First-principles data

With PBE0-D3(BJ)//ωB97X-D3(BJ), we obtain for the gas-phase ion-pair formation e⁻ + YCl3(SMe2) → YCl2(SMe2)⁺ + Cl⁻ + e⁻ (remark: not checked against measurements) a reaction threshold energy from thermochemistry at 0 K of 7.53 eV.

Calculations on the reaction in which peracetic acid oxidizes the Si–Ge bond of the SiGe model cluster Si(OH)3–GeH3 in water (3 additional explicit water molecules, 1 M etchant, stepwise oxidation) with r2SCAN-D4/SMD//B3LYP-D4 (remark: this method missed its lab check; in ωB97M-V/SMD it lies below a neighboring minimum, so is no barrier from that side) yield a free energy of the hydrogen-transfer transition state TS2 with respect to the isolated reactants at 25 °C of 43.3 kJ/mol.

With r2SCAN+rVV10, we obtain for the reaction ZrCp(NMe2)3 → Zr(C5H5)(NMe2)2* + NMe2* (ZrCp(NMe2)3 = (cyclopentadienyl)tris(dimethylamido)zirconium) on clean W(110) (simulation cell cross-section 1.13 nm²) (remark: this method missed its lab check on barriers; crowded by its periodic images) an apparent activation energy relative to the separated reactants of -3.28 eV.

Calculations on the aqueous cleavage of the Si-O bond of SiF3-OSi(OH)3 (a cluster model of SiO2) by HF (3 further explicit waters, etchant at 1 mol/L, associative path) with DLPNO-CCSD(T)/CBS//B3LYP-D4 plus ωB97M-V/SMD solvation (remark: this method missed its lab check; the change with temperature is unreliable) yield a log₁₀(k_TST/s⁻¹) per bond (80 °C, [etchant] = 1 M) of 5.8.

Calculations on an O atom (bonded to 2 In and 2 Zn; 3.15 Å from the defect) at interstitial H (charge -1; as H on metal; nearest metals Zn at 1.7 Å, Zn at 1.7 Å, In at 3.0 Å, In at 3.2 Å and Ga at 3.3 Å) in In-Ga-Zn oxide (amorphous, 3:1:2 metal atomic ratio) with r²SCAN (remark: such values missed their lab check; a learned potential made the glass; the structure isn't a minimum in HSE06; usually not the lowest form at this charge; includes a lasting rearrangement of the glass) yield an oxygen-17 quadrupolar coupling C_Q of -2.05 MHz and a η_Q of 0.61.

Calculations on a Ga atom (bonded to 4 O; 3.37 Å from the defect) at interstitial H (charge -1; as a hydroxyl; nearest metals Zn at 2.2 Å, Zn at 2.4 Å, Zn at 2.4 Å, Ga at 2.6 Å and In at 2.9 Å) in In-Ga-Zn oxide (amorphous, 1:1:4 metal atomic ratio) with r²SCAN (remark: such values missed their lab check; a learned potential made the glass; it may ionize in a larger cell; metals trap two of the electrons, and in HSE06 such forms are almost never as stable as charge +1) yield a ⁷¹Ga quadrupolar coupling constant C_Q of 15.2 MHz and a η_Q of 0.24.

With PBEsol, we obtain for Cu at the symmetric Σ17 [001] tilt grain boundary with (530) boundary plane in bcc Mo (one impurity atom per 0.87 nm²) (remark: only its sign in r2SCAN was checked against measurements) a Rice-Wang ΔW_sep per solute, most favorable free-surface site on either side of the fracture (< 0 embrittling) of -0.82 eV.

Calculations on As in place of one Si atom 1.9 Å below the Si-terminated TaSi2(10-12) surface with RPBE on rescaled rev-vdW-DF2 geometries (remark: the same calculation in rev-vdW-DF2 missed its lab check on pure metals) yield a substitutional impurity formation energy (μ_As set by gaseous AsH3 minus 3/2 H2, μ_Si by bulk solid Si) of 0.07 eV and a solute segregation energy (zero at the corresponding site 4.2 Å deep, negative where this site is more stable) of -0.13 eV.

Calculations on shear displacement of 1/3[-12-10] across the (10-10) slip plane in GaN (space group No. 186) (d = 1.84 Å between the planes either side of the cut, n_e = 2×10²⁰ cm^-3) with r²SCAN (remark: not checked against measurements) yield an unstable stacking energy, atoms relaxed only perpendicular to the fault plane of 2519 mJ/m², a normalised shear displacement at the peak of the γ-line, out-of-plane relaxation only of 0.5 and a maximum restoring stress, relaxation along the plane normal only of 25.97 GPa.

With transition-state theory on HSE06-D3(BJ)//r2SCAN+rVV10, we obtain for the etch step (*N)2(*NH)SiF + H2O(g) → (*N)2SiF(OH)···*NH2 (H2O adding across the Si-N back bond (to *NH); biaxially strained by -2%) on (0001) surface of β-Si3N4 terminated by NH2 (6.0 nm⁻²) and NH (6.0 nm⁻²) (supercell cross-section 1.44 nm²) (remark: r2SCAN+rVV10 missed its lab check on barriers) a common logarithm of the rate in s⁻¹ per empty site for crossing the barrier from the gas at 1 Torr and 25 °C of -22.2, a common logarithm of the rate in s⁻¹ per empty site for crossing the barrier from the gas at 1 Torr and 250 °C of -12.1, a common logarithm of the rate in s⁻¹ per empty site for crossing the barrier from the gas at 1 Torr and 600 °C of -6.6, a base-10 logarithm of the first-order rate constant in s⁻¹ for reaction of the adsorbed reactant at 25 °C of -18.8, a base-10 logarithm of the first-order rate constant in s⁻¹ for reaction of the adsorbed reactant at 250 °C of -6.1 and a base-10 logarithm of the first-order rate constant in s⁻¹ for reaction of the adsorbed reactant at 600 °C of 0.6.

With CCSD(T)//ωB97X-D3(BJ), we obtain for the gas-phase dissociative ionization e⁻ + SiH3(NEtMe) → SiH2(NEtMe)⁺ + H + 2 e⁻ (remark: not checked against measurements) a reaction threshold energy from thermochemistry at 0 K of 9.95 eV.

With r2SCAN-D4//ωB97X-D3(BJ), we obtain for the gas-phase dissociation AlCl2(OCH2CF3) → AlCl2 + OCH2CF3 (remark: not checked against measurements) a dissociation energy at 0 K of 4.78 eV.